At the DFT (r2SCAN) level, an O atom (bonded to 3 In; 3.55 Å from the defect) at interstitial H (charge +1; as a hydroxyl; nearest metals In at 2.6 Å, In at 2.7 Å, In at 3.1 Å, In at 3.3 Å and In at 3.4 Å) in amorphous In2O3 (remark: not checked against measurements; a learned potential made the glass; includes a lasting rearrangement of the glass; without the cell's charged background, about 0.2 eV higher per unit of positive charge; with the core hole its sign may differ) shows an initial-state O 1s binding-energy shift (relative to its element's mean in the defect-free film) of -0.11 eV and an initial-state O 1s binding-energy shift (relative to the same atom without the defect) of -0.08 eV. At the DFT (r2SCAN) level, an O atom (bonded to 4 In; 2.79 Å from the defect) at an O vacancy holding one H (charge +1; as H on metal; the missing O was bonded to 3 In and 1 Ga; nearest metals In at 2.0 Å, In at 2.4 Å, Ga at 2.5 Å, In at 2.6 Å and In at 2.8 Å) in amorphous indium-gallium oxide (3:1 In:Ga) (remark: not checked against measurements; a learned potential made the glass; includes a lasting rearrangement of the glass; without the cell's charged background, about 0.2 eV higher per unit of positive charge; with the core hole its sign may differ) shows an initial-state O 1s binding-energy shift (relative to its element's mean in the defect-free film) of 0.22 eV and an initial-state O 1s binding-energy shift (relative to the same atom without the defect) of -0.05 eV. According to DFT (r2SCAN), an O atom (bonded to 3 Ga; 2.74 Å from the defect) at an O vacancy with one H 2.4 Å away (charge -1; as H on metal; the missing O was bonded to 4 Ga; the metals nearest to the vacant site are Ga at 1.2 Å, Ga at 1.5 Å, Ga at 3.2 Å, Ga at 3.4 Å and Ga at 3.4 Å) in Ga2O3 (amorphous) (remark: not checked against measurements; a learned potential made the glass; metals trap two of the electrons; without the cell's charged background, about 0.2 eV higher per unit of positive charge; with the core hole its sign may differ) has an initial-state O 1s binding-energy shift (relative to its element's mean in the defect-free film) of 0.38 eV and an initial-state O 1s binding-energy shift (relative to the same atom without the defect) of 0.39 eV. At the DFT (r2SCAN) level, an O atom (bonded to 4 Zn; 3.15 Å from the defect) at interstitial H (charge +1; as a hydroxyl; nearest metals Zn at 2.3 Å, Zn at 2.4 Å, Zn at 2.5 Å, Zn at 2.6 Å and In at 2.8 Å) in In-Ga-Zn oxide (amorphous, 1:3:6 metal atomic ratio) (remark: not checked against measurements; a learned potential made the glass; includes a lasting rearrangement of the glass; without the cell's charged background, about 0.2 eV higher per unit of positive charge; with the core hole its sign may differ) shows an initial-state O 1s binding-energy shift (relative to its element's mean in the defect-free film) of -0.16 eV and an initial-state O 1s binding-energy shift (relative to the same atom without the defect) of -0.07 eV. At the DFT (r2SCAN) level, an O atom (bonded to 2 In and 2 Zn; 3.27 Å from the defect) at an O vacancy holding one H (charge +1; as H on metal; the missing O was bonded to 1 In, 1 Ga and 1 Zn; nearest metals Zn at 1.8 Å, In at 2.0 Å, Ga at 2.5 Å, Ga at 3.3 Å and In at 3.7 Å) in a-InGaZnO4 obtained at a quenching rate of 3 K ps⁻¹ (remark: not checked against measurements; a learned potential made the glass; without the cell's charged background, about 0.2 eV higher per unit of positive charge; with the core hole its sign may differ) shows an initial-state O 1s binding-energy shift (relative to its element's mean in the defect-free film) of 0.23 eV and an initial-state O 1s binding-energy shift (relative to the same atom without the defect) of -0.04 eV. At the DFT (r2SCAN) level, an O atom (bonded to 2 In and 1 Ga; 3.01 Å from the defect) at an O vacancy holding two H (charge 0; as two H on metals; the missing O was bonded to 1 In and 2 Zn; nearest metals Zn at 2.0 Å, In at 2.0 Å, Zn at 2.3 Å, In at 3.2 Å and Ga at 3.5 Å) in In-Ga-Zn oxide (amorphous, 3:1:2 metal atomic ratio) (remark: not checked against measurements; a learned potential made the glass; with the core hole its sign may differ) shows an initial-state O 1s binding-energy shift (relative to its element's mean in the defect-free film) of 0.11 eV and an initial-state O 1s binding-energy shift (relative to the same atom without the defect) of 0.01 eV. At the DFT (r2SCAN) level, an O atom (bonded to 3 In; 3.73 Å from the defect) at interstitial H (charge -1; as a hydroxyl; nearest metals In at 2.3 Å, Zn at 2.4 Å, In at 2.5 Å, In at 2.7 Å and In at 2.9 Å) in In-Ga-Zn oxide (amorphous, 10:1:1 metal atomic ratio) (remark: not checked against measurements; a learned potential made the glass; it may ionize in a larger cell; metals trap two of the electrons, and in HSE06 such forms are almost never as stable as charge +1; includes a lasting rearrangement of the glass; without the cell's charged background, about 0.2 eV higher per unit of positive charge; with the core hole its sign may differ) shows an initial-state O 1s binding-energy shift (relative to its element's mean in the defect-free film) of -0.13 eV and an initial-state O 1s binding-energy shift (relative to the same atom without the defect) of 0.04 eV. According to DFT (r2SCAN), an O atom (bonded to 4 In; 3.02 Å from the defect) at interstitial H (charge -1; as a hydroxyl; nearest metals Zn at 2.4 Å, In at 2.6 Å, In at 2.6 Å, In at 2.7 Å and In at 2.9 Å) in amorphous indium-zinc oxide (5:1 In:Zn) (remark: not checked against measurements; a learned potential made the glass; metals trap two of the electrons, and in HSE06 such forms are almost never as stable as charge +1; includes a lasting rearrangement of the glass; without the cell's charged background, about 0.2 eV higher per unit of positive charge; with the core hole its sign may differ) has an initial-state O 1s binding-energy shift (relative to its element's mean in the defect-free film) of 0.11 eV and an initial-state O 1s binding-energy shift (relative to the same atom without the defect) of 0.14 eV. At the DFT (r2SCAN) level, an O atom (bonded to 1 In and 2 Ga; 2.95 Å from the defect) at interstitial H (charge +1; as a hydroxyl; nearest metals Zn at 2.3 Å, Ga at 2.4 Å, In at 2.6 Å, Ga at 3.0 Å and In at 3.0 Å) in In-Ga-Zn oxide (amorphous, 3:2:1 metal atomic ratio) (remark: not checked against measurements; a learned potential made the glass; without the cell's charged background, about 0.2 eV higher per unit of positive charge; with the core hole its sign may differ) shows an initial-state O 1s binding-energy shift (relative to its element's mean in the defect-free film) of -0.28 eV and an initial-state O 1s binding-energy shift (relative to the same atom without the defect) of 0.00 eV. According to DFT (r2SCAN), an O atom (bonded to 1 In and 2 Ga; 3.64 Å from the defect) at interstitial H (charge +1; as a hydroxyl; nearest metals In at 2.6 Å, Zn at 2.7 Å, In at 2.7 Å, Ga at 2.7 Å and In at 3.0 Å) in In-Ga-Zn oxide (amorphous, 2:1:2 metal atomic ratio) (remark: not checked against measurements; a learned potential made the glass; without the cell's charged background, about 0.2 eV higher per unit of positive charge; with the core hole its sign may differ) has an initial-state O 1s binding-energy shift (relative to its element's mean in the defect-free film) of 0.23 eV and an initial-state O 1s binding-energy shift (relative to the same atom without the defect) of -0.01 eV. At the DFT (r2SCAN) level, an O atom (bonded to 3 Ga and 1 Zn; to 3 Ga without the defect; 3.78 Å from the defect) at interstitial H (charge -1; as a hydroxyl; nearest metals Ga at 2.4 Å, Ga at 2.6 Å, Ga at 2.7 Å, Zn at 3.0 Å and Ga at 3.2 Å) in amorphous Ga-Zn oxide (Ga:Zn = 5:1) (remark: not checked against measurements; a learned potential made the glass; metals trap two of the electrons; without the cell's charged background, about 0.2 eV higher per unit of positive charge; with the core hole its sign may differ) shows an initial-state O 1s binding-energy shift (relative to its element's mean in the defect-free film) of -0.07 eV and an initial-state O 1s binding-energy shift (relative to the same atom without the defect) of -0.03 eV. At the DFT (r2SCAN) level, an O atom (bonded to 3 Ga; to 2 Ga and 1 Zn without the defect; 2.73 Å from the defect) at interstitial H (charge -1; as H on metal; nearest metals Ga at 1.8 Å, In at 1.9 Å, Ga at 2.2 Å, Ga at 3.2 Å and Ga at 3.3 Å) in In-Ga-Zn oxide (amorphous, 1:4:1 metal atomic ratio) (remark: not checked against measurements; a learned potential made the glass; usually not the lowest form at this charge; includes a lasting rearrangement of the glass; without the cell's charged background, about 0.2 eV higher per unit of positive charge; with the core hole its sign may differ) shows an initial-state O 1s binding-energy shift (relative to its element's mean in the defect-free film) of -0.22 eV and an initial-state O 1s binding-energy shift (relative to the same atom without the defect) of 0.15 eV. According to DFT (r2SCAN), an O atom (bonded to 2 In and 2 Ga; 3.54 Å from the defect) at interstitial H (charge -1; as a hydroxyl; nearest metals Ga at 2.3 Å, Ga at 2.5 Å, In at 2.5 Å, Ga at 2.9 Å and In at 3.0 Å) in amorphous indium-gallium oxide (1:2 In:Ga) (remark: not checked against measurements; a learned potential made the glass; metals trap two of the electrons, and in HSE06 such forms are almost never as stable as charge +1; includes a lasting rearrangement of the glass; without the cell's charged background, about 0.2 eV higher per unit of positive charge; with the core hole its sign may differ) has an initial-state O 1s binding-energy shift (relative to its element's mean in the defect-free film) of 0.13 eV and an initial-state O 1s binding-energy shift (relative to the same atom without the defect) of 0.17 eV. According to DFT (r2SCAN), an O atom (bonded to 1 Ga and 3 Zn; 3.34 Å from the defect) at an O vacancy holding one H (charge -1; as H on metal; the missing O was bonded to 3 Ga; nearest metals Ga at 1.5 Å, Ga at 1.9 Å, Ga at 2.0 Å, Zn at 2.5 Å and Zn at 3.4 Å) in amorphous Ga-Zn oxide (Ga:Zn = 1:2) (remark: not checked against measurements; a learned potential made the glass; it may ionize in a larger cell; metals trap two of the electrons, and in HSE06 such forms are almost never as stable as charge +1; without the cell's charged background, about 0.2 eV higher per unit of positive charge; with the core hole its sign may differ) has an initial-state O 1s binding-energy shift (relative to its element's mean in the defect-free film) of -0.37 eV and an initial-state O 1s binding-energy shift (relative to the same atom without the defect) of -0.46 eV. According to DFT (r2SCAN), an O atom (bonded to 1 In and 3 Zn; 3.32 Å from the defect) at an O vacancy holding one H (charge +1; as H on metal; the missing O was bonded to 1 In and 2 Zn; nearest metals Zn at 1.7 Å, Zn at 1.9 Å, In at 2.2 Å, Zn at 3.3 Å and Zn at 3.5 Å) in amorphous In-Zn oxide (In:Zn = 1:1) (remark: not checked against measurements; a learned potential made the glass; without the cell's charged background, about 0.2 eV higher per unit of positive charge; with the core hole its sign may differ) has an initial-state O 1s binding-energy shift (relative to its element's mean in the defect-free film) of 0.25 eV and an initial-state O 1s binding-energy shift (relative to the same atom without the defect) of 0.18 eV. According to DFT (r2SCAN), an O atom (neighbours Zn at 2.00 Å (which has 4 O), Zn at 2.06 Å (5 O), Zn at 2.06 Å (4 O), In at 2.14 Å (5 O); 3.92 Å from the defect) at an O vacancy holding one H (charge +1; as H on metal; the missing O was bonded to 1 In and 2 Zn; nearest metals Zn at 1.9 Å, Zn at 2.0 Å, In at 2.3 Å, Zn at 2.8 Å and Zn at 3.1 Å) in amorphous In-Ga-Zn oxide (In:Ga:Zn = 5:1:6) (remark: not checked against measurements; a learned potential made the glass; includes a lasting rearrangement of the glass; without the cell's charged background, about 0.2 eV higher per unit of positive charge; with the core hole its sign may differ) has an initial-state O 1s binding-energy shift (relative to its element's mean in the defect-free film) of -0.42 eV and an initial-state O 1s binding-energy shift (relative to the same atom without the defect) of -0.33 eV. At the DFT (r2SCAN) level, an O atom (bonded to 2 In and 1 Ga; to 2 In, 1 Ga and 1 Zn without the defect; 2.87 Å from the defect) at interstitial H (charge -1; as a hydroxyl; nearest metals Ga at 2.5 Å, In at 2.7 Å, In at 2.8 Å, In at 3.0 Å and Ga at 3.0 Å) in In-Ga-Zn oxide (amorphous, 2:3:1 metal atomic ratio) (remark: not checked against measurements; a learned potential made the glass; it may ionize in a larger cell; metals trap two of the electrons, and in HSE06 such forms are almost never as stable as charge +1; without the cell's charged background, about 0.2 eV higher per unit of positive charge; with the core hole its sign may differ) shows an initial-state O 1s binding-energy shift (relative to its element's mean in the defect-free film) of -0.57 eV and an initial-state O 1s binding-energy shift (relative to the same atom without the defect) of -0.76 eV. At the DFT (r2SCAN) level, an O atom (bonded to 1 In and 2 Ga; to 1 In, 2 Ga and 1 Zn without the defect; 2.00 Å from the defect) at an O vacancy (charge 0; the missing O was bonded to 2 Ga and 2 Zn; nearest metals Ga at 1.3 Å, Zn at 1.8 Å, Zn at 2.0 Å, Ga at 2.4 Å and Ga at 3.2 Å) in In-Ga-Zn oxide (amorphous, 1:2:1 metal atomic ratio) (remark: not checked against measurements; a learned potential made the glass; includes a lasting rearrangement of the glass; with the core hole its sign may differ) shows an initial-state O 1s binding-energy shift (relative to its element's mean in the defect-free film) of 0.19 eV and an initial-state O 1s binding-energy shift (relative to the same atom without the defect) of 0.16 eV. According to DFT (r2SCAN), an O atom (neighbours Zn at 1.87 Å (which has 3 O), Zn at 1.93 Å (4 O), Zn at 1.98 Å (4 O), Zn at 2.29 Å (4 O); 2.61 Å from the defect) at interstitial H (charge -1; as H on metal; nearest metals Zn at 1.7 Å, Zn at 1.7 Å, Ga at 2.9 Å, Zn at 3.2 Å and Zn at 3.2 Å) in amorphous gallium-zinc oxide (1:5 Ga:Zn) (remark: not checked against measurements; a learned potential made the glass; usually not the lowest form at this charge; without the cell's charged background, about 0.2 eV higher per unit of positive charge; with the core hole its sign may differ) has an initial-state O 1s binding-energy shift (relative to its element's mean in the defect-free film) of -0.28 eV and an initial-state O 1s binding-energy shift (relative to the same atom without the defect) of -0.86 eV. According to DFT (r2SCAN), an O atom (bonded to 2 In and 1 Ga; 3.75 Å from the defect) at an O vacancy (charge 0; the missing O was bonded to 2 In and 2 Zn; nearest metals Zn at 1.6 Å, Zn at 1.8 Å, In at 1.8 Å, In at 2.5 Å and Zn at 3.7 Å) in In-Ga-Zn oxide (amorphous, 3:1:1 metal atomic ratio) (remark: not checked against measurements; a learned potential made the glass; with the core hole its sign may differ) has an initial-state O 1s binding-energy shift (relative to its element's mean in the defect-free film) of 0.24 eV and an initial-state O 1s binding-energy shift (relative to the same atom without the defect) of 0.03 eV. According to DFT (r2SCAN), an O atom (bonded to 1 Ga and 2 Zn; to 1 Ga and 3 Zn without the defect; 2.81 Å from the defect) at an O vacancy (charge 0; the missing O was bonded to 2 Ga and 1 Zn; nearest metals Zn at 1.4 Å, Ga at 1.7 Å, Ga at 3.0 Å, Ga at 3.1 Å and Ga at 3.4 Å) in amorphous gallium-zinc oxide (1:1 Ga:Zn) (remark: not checked against measurements; a learned potential made the glass; with the core hole its sign may differ) has an initial-state O 1s binding-energy shift (relative to its element's mean in the defect-free film) of -0.44 eV and an initial-state O 1s binding-energy shift (relative to the same atom without the defect) of -0.32 eV. At the DFT (r2SCAN) level, an O atom (bonded to 1 In and 3 Zn; 2.68 Å from the defect) at interstitial H (charge +1; as a hydroxyl; nearest metals Zn at 2.4 Å, Zn at 2.5 Å, Zn at 2.5 Å, Zn at 2.6 Å and Zn at 2.6 Å) in amorphous indium-zinc oxide (1:5 In:Zn) (remark: not checked against measurements; a learned potential made the glass; includes a lasting rearrangement of the glass; without the cell's charged background, about 0.2 eV higher per unit of positive charge; with the core hole its sign may differ) shows an initial-state O 1s binding-energy shift (relative to its element's mean in the defect-free film) of -0.65 eV and an initial-state O 1s binding-energy shift (relative to the same atom without the defect) of -0.39 eV. At the DFT (r2SCAN) level, an O atom (bonded to 3 In and 1 Zn; 3.36 Å from the defect) at an O vacancy (charge 0; the missing O was bonded to 2 In and 2 Zn; nearest metals In at 1.3 Å, Zn at 2.1 Å, In at 2.4 Å, Zn at 3.1 Å and Zn at 3.1 Å) in In-Ga-Zn oxide (amorphous, 2:1:3 metal atomic ratio) (remark: not checked against measurements; a learned potential made the glass; with the core hole its sign may differ) shows an initial-state O 1s binding-energy shift (relative to its element's mean in the defect-free film) of -0.20 eV and an initial-state O 1s binding-energy shift (relative to the same atom without the defect) of -0.15 eV. At the DFT (r2SCAN) level, an O atom (bonded to 2 In and 1 Zn; 3.20 Å from the defect) at an O vacancy with one H 2.4 Å away (charge -1; as H on metal; the missing O was bonded to 1 In, 1 Ga and 2 Zn; the metals nearest to the vacant site are Zn at 1.5 Å, Zn at 1.6 Å, In at 2.0 Å, Ga at 3.0 Å and Ga at 3.6 Å) in In-Ga-Zn oxide (amorphous, 1:1:2 metal atomic ratio) (remark: not checked against measurements; a learned potential made the glass; it may ionize in a larger cell; metals trap two of the electrons, and in HSE06 such forms are almost never as stable as charge +1; includes a lasting rearrangement of the glass; without the cell's charged background, about 0.2 eV higher per unit of positive charge; with the core hole its sign may differ) shows an initial-state O 1s binding-energy shift (relative to its element's mean in the defect-free film) of -0.22 eV and an initial-state O 1s binding-energy shift (relative to the same atom without the defect) of 0.18 eV. According to DFT (r2SCAN), an O atom (bonded to 1 In and 3 Zn; 3.79 Å from the defect) at an O vacancy (charge 0; the missing O was bonded to 4 Zn; nearest metals Zn at 1.6 Å, Zn at 1.8 Å, Zn at 1.9 Å, Zn at 2.1 Å and Zn at 3.5 Å) in amorphous indium-zinc oxide (1:3 In:Zn) (remark: not checked against measurements; a learned potential made the glass; with the core hole its sign may differ) has an initial-state O 1s binding-energy shift (relative to its element's mean in the defect-free film) of 0.39 eV and an initial-state O 1s binding-energy shift (relative to the same atom without the defect) of 0.18 eV. According to DFT (r2SCAN), an O atom (bonded to 1 Ga and 3 Zn; 2.91 Å from the defect) at an O vacancy holding two H (charge 0; as two H on metals; the missing O was bonded to 1 Ga and 3 Zn; nearest metals Zn at 1.7 Å, Zn at 2.0 Å, Ga at 2.3 Å, Zn at 2.9 Å and Ga at 3.2 Å) in amorphous In-Ga-Zn oxide (In:Ga:Zn = 1:3:2) (remark: not checked against measurements; a learned potential made the glass; with the core hole its sign may differ) has an initial-state O 1s binding-energy shift (relative to its element's mean in the defect-free film) of 0.62 eV and an initial-state O 1s binding-energy shift (relative to the same atom without the defect) of 0.26 eV. At the DFT (r2SCAN) level, an O atom (bonded to 2 In and 2 Zn; 3.92 Å from the defect) at two interstitial H from a split H2 (charge 0; as one H on metal and a hydroxyl; the metals nearest to either H are Zn at 1.8 Å, In at 2.0 Å, Zn at 2.5 Å, In at 2.6 Å and In at 2.6 Å) in amorphous indium-zinc oxide (2:1 In:Zn) (remark: not checked against measurements; a learned potential made the glass; with the core hole its sign may differ) shows an initial-state O 1s binding-energy shift (relative to its element's mean in the defect-free film) of -0.16 eV and an initial-state O 1s binding-energy shift (relative to the same atom without the defect) of 0.02 eV. At the DFT (r2SCAN) level, an O atom (bonded to 1 Ga and 3 Zn; 2.84 Å from the defect) at an O vacancy with one H 2.1 Å away (charge -1; as H on metal; the missing O was bonded to 1 Ga and 2 Zn; the metals nearest to the vacant site are Ga at 1.5 Å, Zn at 1.6 Å, Zn at 1.9 Å, Ga at 3.3 Å and Zn at 3.4 Å) in In-Ga-Zn oxide (amorphous, 1:1:4 metal atomic ratio) (remark: not checked against measurements; a learned potential made the glass; it may ionize in a larger cell; metals trap two of the electrons, and in HSE06 such forms are almost never as stable as charge +1; without the cell's charged background, about 0.2 eV higher per unit of positive charge; with the core hole its sign may differ) shows an initial-state O 1s binding-energy shift (relative to its element's mean in the defect-free film) of 0.22 eV and an initial-state O 1s binding-energy shift (relative to the same atom without the defect) of -0.20 eV. According to DFT (r2SCAN), an O atom (bonded to 1 In and 3 Ga; to 1 In and 2 Ga without the defect; 2.50 Å from the defect) at an O vacancy holding one H (charge -1; as H on metal; the missing O was bonded to 3 Ga; nearest metals Ga at 1.9 Å, Ga at 2.1 Å, Ga at 2.2 Å, Ga at 3.2 Å and Ga at 3.3 Å) in amorphous indium-gallium oxide (1:5 In:Ga) (remark: not checked against measurements; a learned potential made the glass; metals trap two of the electrons, and in HSE06 such forms are almost never as stable as charge +1; without the cell's charged background, about 0.2 eV higher per unit of positive charge; with the core hole its sign may differ) has an initial-state O 1s binding-energy shift (relative to its element's mean in the defect-free film) of -0.70 eV and an initial-state O 1s binding-energy shift (relative to the same atom without the defect) of -0.11 eV. According to DFT (r2SCAN), an O atom (of a hydroxyl; neighbours Ga at 1.87 Å (which has 4 O), In at 2.16 Å (5 O); H at 0.996 Å; 1.0 Å from the defect) at interstitial H (charge +1; as a hydroxyl; nearest metals Ga at 2.3 Å, Ga at 2.5 Å, In at 2.7 Å, In at 2.8 Å and Ga at 3.3 Å) in amorphous In-Ga oxide (In:Ga = 1:1) (remark: not checked against measurements; a learned potential made the glass; includes a lasting rearrangement of the glass; without the cell's charged background, about 0.2 eV higher per unit of positive charge; with the core hole its sign may differ) has an initial-state O 1s binding-energy shift (relative to its element's mean in the defect-free film) of 0.78 eV and an initial-state O 1s binding-energy shift (relative to the same atom without the defect) of 0.63 eV. According to DFT (r2SCAN), an O atom (bonded to 2 Ga and 2 Zn; 2.51 Å from the defect) at an O vacancy holding two H (charge 0; as two H on metals; the missing O was bonded to 2 Ga and 2 Zn; nearest metals Ga at 2.2 Å, Ga at 2.4 Å, Zn at 2.5 Å, Zn at 2.6 Å and Ga at 3.6 Å) in amorphous Ga-Zn oxide (Ga:Zn = 2:1) (remark: not checked against measurements; a learned potential made the glass; with the core hole its sign may differ) has an initial-state O 1s binding-energy shift (relative to its element's mean in the defect-free film) of -0.17 eV and an initial-state O 1s binding-energy shift (relative to the same atom without the defect) of -0.12 eV. According to DFT (r2SCAN), an O atom (neighbours Zn at 1.90 Å (which has 4 O), Zn at 1.96 Å (4 O), Zn at 1.97 Å (3 O), In at 2.19 Å (6 O); H at 2.14 Å; 2.02 Å from the defect) at an O vacancy with one H 3.1 Å away (charge -1; as H on metal; the missing O was bonded to 1 Ga and 2 Zn; the metals nearest to the vacant site are Zn at 1.6 Å, Ga at 1.6 Å, Zn at 2.2 Å, Zn at 2.6 Å and In at 3.3 Å) in amorphous In-Ga-Zn oxide (In:Ga:Zn = 2:1:1) (remark: not checked against measurements; a learned potential made the glass; the structure isn't a minimum in HSE06; it may ionize in a larger cell; metals trap two of the electrons, and in HSE06 such forms are almost never as stable as charge +1; without the cell's charged background, about 0.2 eV higher per unit of positive charge; with the core hole its sign may differ) has an initial-state O 1s binding-energy shift (relative to its element's mean in the defect-free film) of -0.42 eV and an initial-state O 1s binding-energy shift (relative to the same atom without the defect) of -0.47 eV.